First-principles data

formula, space group, method, isochoric specific heat at 298 K [J/(g K)]
Tl2BeF4, Pnma, DFT-r2SCAN, 0.296